C11H7AuIN (space group P-1, triclinic) by HSE06+D3(BJ) → theoretical bandgap 3.45 eV
ZrCrSb (space group Pnma, orthorhombic), +1.6% uniaxial strain along [010], other dimensions held by SevenNet-l3i5 (machine-learned potential) → E_strain 1.752 meV per atom, uniaxial normal stress (compression negative) 1.812 GPa